Computed values

GdCo2AsN (space group Cmcm), (112) surface / RPBE / adsorption energy of N by RPBE: -0.13 eV
B6O (space group R-3m), (10-14) surface / RPBE / adsorption energy of N by RPBE: -0.50 eV
Fe3Al3Si2 (space group P-1), (10-1) surface / RPBE / adsorption energy of N by RPBE: -0.90 eV
FeNb2O3(001) surface (space group P4/mmm) / RPBE / adsorption energy of N by RPBE: -0.82 eV
half-Heusler AsHfIr(111) surface (space group F-43m) / RPBE / adsorption energy of N by RPBE: -0.62 eV
CaCu6Mg6(011) surface (space group Immm) / RPBE / adsorption energy of N by RPBE: -0.22 eV
NiAs-type TiSb (space group P63/mmc), (10-10) surface / RPBE / adsorption energy of N by RPBE: -1.31 eV
Ba5Ga2(001) surface (space group Ibam) / RPBE (remark: relaxed again to an a axis 7% longer than its try's) / adsorption energy of N by RPBE: -1.15 eV
C4Nb5(001) surface (space group I4/m) / RPBE / adsorption energy of N by RPBE: -1.69 eV
B2TaW(210) surface (space group P2_1/m) / RPBE / adsorption energy of N by RPBE: -1.11 eV
Co3GaZr2(10-12) surface (space group P6_3/mmc) / RPBE / adsorption energy of N by RPBE: -1.14 eV
Y7In3O2 (space group I4/mmm), (001) surface / RPBE / adsorption energy of N by RPBE: -0.97 eV